Simulation summary

formula & space group & case & functional & isotropic shear modulus μ (Hill approximation) [GPa] & E$_{VRH}$ [GPa] & elastic constant C$_{11}$ [GPa] & elastic constant C$_{12}$ [GPa] & elastic constant C$_{44}$ [GPa] & isotropic Poisson ratio (VRH) \\
\hline
RuCuP & F-43m & on the lattice of RuPtP & PET-OMat-S (machine-learned potential) & 48.76 & 129.6 & 202.1 & 88.01 & 43.90 & 0.329 \\